Computed values

CdCu3O4, freestanding sheet; WC; density of states within about 0.2 eV of the Fermi level 0.298 states/eV per atom
BiPO2Se2 [Cmmm, orthorhombic]; PBE; density of states within about 0.2 eV of the Fermi level 0.314 states/eV per atom
Pt2SSe3 [Cm, monoclinic], biaxial ε∥ = +1.6%, (100) plane; PBE+D3(BJ); density of states within about 0.2 eV of the Fermi level 0.206 states/eV per atom; energy relative to the unstrained cell 5.879 meV/atom; mean in-plane stress, positive in tension 3.154 GPa
TaNiSi2 [I4/mmm, tetragonal], under 7.5 GPa pressure; PBEsol; density of states within about 0.2 eV of the Fermi level 0.715 states/eV per atom; mean Fermi velocity 3.106 10⁵ m/s